First-principles data

The (10-10) surface of Ti3CN2 [P-3m1, #164] (7.8 Å thin film) was studied in PBEsol, where its specific surface energy equals 3.37 J/m². The (10-10) surface of Ga5AlN6 [P31m] (14.3 Å film) was studied in r2SCAN, where its E_vac − E_VBM equals 6.11 eV. Within PBE+D3(BJ), a neutral magnesium vacancy defect (next to 9 Mg and 3 Pb) in Mg5Pb [R32, #155] (Mg-rich limit, 24-atom supercell) (remark: doubtful: it includes the strain energy of another functional's geometry) is found to have an E_f of 0.61 eV. TiSnS2Se2 [P3m1, #156] was studied in rev-vdW-DF2, where its D(E) averaged from about 0.4 eV below to about 0.4 eV above EF equals 0.169 states/eV per atom. The (100) surface of alpha-ZrSi (14.0 Å thin film) was studied in PBEsol, where its calculated Eg equals 0.00 eV. When bulk ZrSi (B27, Pnma) is measured, the band gap is 0 eV (metallic, no gap). The (11-20) surface of nickeline (NiAs) [P63/mmc, #194] (7.2 Å thin film) was studied in PBE, where its D(E) averaged from about 0.4 eV below to about 0.4 eV above EF equals 0.595 states/eV per atom. Within PBEsol, Sn substituting for Bi in BiRuO3 [R3c] (1 in 6) (remark: doubtful) is found to have a D(E) averaged from about 0.4 eV below to about 0.4 eV above EF of 0.528 states/eV per atom. Within PBEsol, rhombohedral V2O3 is found to have a magnetic moment per atom of 0.44 Bohr magnetons per atom. Within LDA, selenium-site bismuth (site 3 of 3) in a sheet of Sb4Se3Te3 (on 1 of 6 sublattice sites) is found to have a calculated energy separation between the highest filled and lowest empty states of 0.000 eV. Within LDA, Zr substituting for Nb (next to 4 C and 1 N) in Nb2Cr2CN [P4mm] (1 in 8) is found to have a D(E) averaged from about 0.4 eV below to about 0.4 eV above EF of 0.481 states/eV per atom. Within PBEsol, a neutral sulfur vacancy defect (site 3 of 6) in HgZn7S6Te2 [P3m1, #156] (48-atom cell, μi = μi(pure element)) is found to have an E_f of 1.29 eV. Within PBE, the (100) surface of Ge2Si5C [I-4, #82] (10.5 Å thin film) is found to have a nearest-neighbor distance averaged over all atoms of 2.130 Å, a slab thickness between the outermost nuclei of 8.996 Å and a minimum interatomic distance of 1.913 Å. A neutral magnesium vacancy defect in periclase (MgO) (32-atom supercell) was studied in LAK, where its total spin moment ms of the cell equals 2 Bohr magnetons and its highest spin magnetic moment among all atomic sites equals 0.184 Bohr magnetons. Within MACE-MPA-0 (machine-learned potential), nitrogen-site oxygen in Zr2N [P42/mnm, #136] (on 1 of 8 sublattice sites) is found to have a substitution energy of -1.59 eV. Silicon-site gallium in SnSi3C4 [P-43m, #215] (on 1 of 12 sublattice sites) was studied in r2SCAN, where its calculated largest eigenvalue gap in the neighborhood of the Fermi level equals 1.762 eV and its calculated energy separation between the highest filled and lowest empty states equals 0.000 eV. Within PBEsol, cubic CaTiO3 is found to have a lattice parameter a of 3.841 Å, a volumetric mass density of 3.983 g cm⁻³, a nearest-neighbor distance averaged over all atoms of 2.080 Å and an average distance from Ca to its 12 nearest neighbors of 2.716 Å. In experiments on CaTiO3 (Pm-3m), a = 3.81 Å (E2_1 (perovskite type)). In experiments on CaTiO3 (perovskite, Pnma), the density is 4 g/cm³ (approximate).